SiH4* → SiH3* + H* on Ni/Si-terminated NiSi(111) with 1.9 (EtCp) per nm² already adsorbed, surface cell area 1.54 nm² | RPBE//rev-vdW-DF2 (remark: an adsorbed state may be short-lived; the saddle has no imaginary mode on a rigid slab; the reactant is unbound in this method, so this means little) | transition-state energy relative to the adsorbed reactant 0.38 eV
a-InGaZnO4 obtained at a quenching rate of 3 K ps⁻¹, Ga atom (neighbours O at 1.85, 1.92 and 1.94 Å; nearest metal Ga at 2.99 Å; 3.69 Å from the defect) with the most spin in its sphere at an O vacancy holding one H (charge 0; as H on metal; the missing O was bonded to 1 In and 2 Ga; nearest metals Ga at 1.8 Å, Ga at 2.2 Å, In at 2.4 Å, In at 3.2 Å and In at 3.7 Å) | r²SCAN (remark: a learned potential made the glass; it may ionize in a larger cell; this form is never the stable one in HSE06) | l = 0 component of the spin population in the atom's PAW augmentation sphere 0.191 electrons | on-site p spin magnetisation within the PAW radius 0.103 electrons | l = 2 spin population in the atom's PAW augmentation sphere 0.000 electrons
monoclinic Ga2O3, (Fe_Ga + F_O) complex, charge +1, spin 5/2, on the O site with 3 Ga at a mean 1.91 Å and the Ga site with 6 O at a mean 2.00 Å, about C1 symmetry, nucleus: F with 2 Ga at 1.92 to 2.20 Å and 1 Fe at 2.19 Å, part of the defect, 2.19 Å from the atom with the most spin | PBEsol on HSE06 geometries | spin-up minus spin-down electron count in the atom's Voronoi cell 0.049 electrons
Ta2N (No. 164), freestanding 1.47 nm (0001) film, 9-atomic-layer slab, both surfaces Ta-terminated, unrelaxed spacing of 1.26 Å to the subsurface N layer, T = 300 K, transport along [11-20] | RPBE on rescaled r²SCAN geometries (remark: not checked against measurements) | Sharvin conductance per width G_Sh/W at a Fermi-level offset of -0.2 eV 10.8 G₀/nm | Sharvin conductance per width G_Sh/W at a Fermi-level offset of -0.1 eV 9.62 G₀/nm | Sharvin conductance per width G_Sh/W at a Fermi-level offset of +0.1 eV 9.12 G₀/nm | Sharvin conductance per width G_Sh/W at a Fermi-level offset of +0.2 eV 10.8 G₀/nm
In-Ga-Zn oxide (amorphous, 3:2:1 metal atomic ratio), In atom (bonded to 5 O; to 6 O without the defect; 2.33 Å from the defect) at an O vacancy (charge 0; the missing O was bonded to 1 In, 1 Ga and 1 Zn; nearest metals Zn at 2.1 Å, In at 2.3 Å, Ga at 2.5 Å, Ga at 2.6 Å and Zn at 3.2 Å) | r²SCAN (remark: not checked against measurements; a learned potential made the glass; with the core hole its sign may differ) | In 1s binding energy shift without final-state effects, relative to the In average in the defect-free film 0.40 eV | initial-state In 1s core-level binding energy shift relative to the same atom in the defect-free structure 0.42 eV
GeO2 glass, reaction Ge-O + NH3 → Ge-NH2 + H-O of one molecule with one Ge-O bond, at one typical 1.76 Å bond, attacked Ge bonded to O at 1.76, 1.76, 1.76 and 1.77 Å, leaving O bonded to 2 Ge at 126° to the bond | PBE0-D3(BJ) on r²SCAN+rVV10 geometries (remark: the same calculation in r2SCAN+rVV10 missed its lab check on reaction energies; a learned potential made the glass; other bonds change too; includes a lasting rearrangement of the glass) | overall reaction energy from the free gas molecule and guest-free glass to the product (negative if downhill) 0.04 eV
clean Si(111) surface in its 2×2 reconstruction with adatoms, band of the symmetric Ge-H stretch of GeH3 bonded to Si (2 modes per cell) at the reacting site after the step Ge2H6(g) → GeH3* + GeH3* (at an adatom and the nearest rest atom (bare Si and bare Si)), cell area 1.5 nm² | rev-vdW-DF2 (remark: not checked against measurements; the product may have lower forms) | integrated IR absorption intensity per cell, polarised along the surface normal 82 km/mol
an O vacancy holding one H in amorphous In-W oxide (In:W = 5:1), mean over sites | HSE06 + transition-state theory with r²SCAN prefactors (remark: a learned potential made the glass; not checked against measurements; in r2SCAN it would probably ionise first at some sites) | log10(k/s⁻¹) for the lowest-barrier M–H → hydroxyl conversion at 100 °C, q = +1 -1.5 | log10(k/s⁻¹) for the lowest-barrier M–H → hydroxyl conversion at 250 °C, q = +1 2.6 | log10(k/s⁻¹) for the lowest-barrier M–H → hydroxyl conversion at 400 °C, q = +1 5.0
rutile SnO2 (P42/mnm), Pt on Sn's site, charge +1, spin 1/2, about D2h symmetry | r²SCAN on HSE06 geometries | integrated spin density summed over all O sites 0.61 electrons | integrated spin density summed over all Pt sites 0.40 electrons | integrated spin density summed over all Sn sites -0.01 electrons
MgO (Fm-3m), Li on Mg's site next to Sc on Mg's site, in its lowest form at each charge | HSE (remark: not checked against measurements) | ΔE_f (q = 0) at a hydrostatic volume change ΔV/V_0 = -1.5% 47 meV | ΔE_f (q = 0) at a hydrostatic volume change ΔV/V_0 = +1.5% -46 meV | ΔE_f at -2% biaxial strain in the (001) plane, lowest-energy defect orientation, q = 0 74 meV | ΔE_f at +2% biaxial strain in the (001) plane, lowest-energy defect orientation, q = 0 -92 meV | formation energy at -1% strain under [110] uniaxial stress relative to the unstrained crystal, charge state 0, energetically most favourable orientation 15 meV | formation energy at +1% strain under [110] uniaxial stress relative to the unstrained crystal, charge state 0, energetically most favourable orientation -22 meV
an O vacancy with added N near the interface of amorphous SiO2 on amorphous InGaZnO4 (model 2), 0.5 Å into the amorphous SiO2 from interface 2 | HSE (remark: one site in one model) | net spin moment of the cell at charge +3 0.00 Bohr magnetons | net atomic charge on the N atom from IAO population analysis, charge state +3 -0.20 e
reaction Ru(acac)2(CO)2* + H* → Ru(acac)(CO)2* + Hacac* on Al-terminated RuAl(100) precovered with 11.2 H per nm², 1.61 nm² cell, Hacac: acetylacetone (enol), acac: acetylacetonate | harmonic transition-state theory on r²SCAN+rVV10//rev-vdW-DF2 (remark: the same calculation in rev-vdW-DF2 missed its lab check on clean surfaces' barriers; the barrier may be too low, as DFT didn't follow the whole path; DFT didn't follow the whole path; may be too fast, as any rise to the separated fragments isn't counted) | log10 of the forward rate constant in s⁻¹ at 200 °C, per site at unit coverages -9.1 | log10 of the forward rate constant in s⁻¹ at 300 °C, per site at unit coverages -5.2 | log10 of the forward rate constant in s⁻¹ at 400 °C, per site at unit coverages -2.4